First-principles data

Q: What does PBEsol+DMFT at 600 K with no U on the anions give for Fe1 O7 P2 Sr1 (P21/c, no. 14)?
A: The optical absorption edge of the insulator at α = 5 μm⁻¹ from dynamical mean-field theory is 6.2 eV, the DMFT absorption coefficient at 633 nm is 0.0 per μm, the reflectivity at 633 nm (DMFT) is 7 %, the paramagnetic band gap in the DMFT optical calculation is 3.2 eV and the solar absorptance α_s of a 200 nm thick film (DMFT) is 0.0 %.

Q: What does PBEsol+DMFT at 600 K with no U on the anions give for Ca1 Fe1 O2 (P-421m, no. 113)?
A: The optical absorption edge of the insulator at α = 5 μm⁻¹ from dynamical mean-field theory is 1.9 eV, the DMFT absorption coefficient at 633 nm is 5.5 per μm, the reflectivity at 633 nm (DMFT) is 17 %, the paramagnetic band gap in the DMFT optical calculation is 1.1 eV and the DMFT solar absorptance of an insulating film 200 nm thick is 50 %.

Task: estimate the r²SCAN+DMFT at 600 K with no U on the anions result for Mn1 O4 V1 (Imma, no. 74).
Answer: optical absorption edge of the insulator at α = 5 μm⁻¹ from dynamical mean-field theory 1.3 eV, solar absorptance α_s of a 200 nm thick film (DMFT) 70.5 %, DMFT absorption coefficient at 633 nm 11.3 per μm and reflectivity at 633 nm (DMFT) 23 %

Q: What does PBEsol+DMFT at 600 K with no U on the anions give for Sr3Fe3TaSi2O14 (P321)?
A: The optical absorption edge of the insulator at α = 5 μm⁻¹ from dynamical mean-field theory is 4.0 eV, the DMFT absorption coefficient at 633 nm is 0.0 per μm, the reflectivity at 633 nm (DMFT) is 10 %, the paramagnetic band gap in the DMFT optical calculation is 3.5 eV and the DMFT solar absorptance of an insulating film 200 nm thick is 1 %.

Task: estimate the PBEsol+DMFT at 600 K with no U on the anions result for Ba1 Co1 Dy2 O5 (Immm, no. 71) (remark: 4f levels left out).
Answer: optical absorption edge of the insulator at α = 5 μm⁻¹ from dynamical mean-field theory 3.6 eV, DMFT absorption coefficient at 633 nm 0.4 per μm, reflectivity at 633 nm (DMFT) 15 %, paramagnetic band gap in the DMFT optical calculation 1.2 eV and DMFT solar absorptance of an insulating film 200 nm thick 10 %

Q: What does r²SCAN+DMFT at 600 K with no U on the anions give for NiWO4 (P2/c)?
A: The optical absorption edge of the insulator at α = 5 μm⁻¹ from dynamical mean-field theory is 3.4 eV, the solar absorptance α_s of a 200 nm thick film (DMFT) is 2.7 %, the DMFT absorption coefficient at 633 nm is 0.0 per μm, the reflectivity at 633 nm (DMFT) is 17 % and the paramagnetic band gap in the DMFT optical calculation is 3.2 eV.
As measured, it has a band gap of 2.97 eV (wolframite).

Task: estimate the PBEsol+DMFT at 600 K with no U on the anions result for zinc-blende CoO.
Answer: optical absorption edge of the insulator at α = 5 μm⁻¹ from dynamical mean-field theory 2.8 eV, DMFT absorption coefficient at 633 nm 2.6 per μm, reflectivity at 633 nm (DMFT) 12 %, paramagnetic band gap in the DMFT optical calculation 1.0 eV and DMFT solar absorptance of an insulating film 200 nm thick 33 %

Q: What does PBEsol+DMFT at 600 K with no U on the anions give for As2 Fe2 H2 Hg1 O10 (P21/c, no. 14)?
A: The optical absorption edge of the insulator at α = 5 μm⁻¹ from dynamical mean-field theory is 3.5 eV, the DMFT absorption coefficient at 633 nm is 0.5 per μm, the reflectivity at 633 nm (DMFT) is 12 %, the paramagnetic band gap in the DMFT optical calculation is 1.4 eV and the DMFT solar absorptance of an insulating film 200 nm thick is 14 %.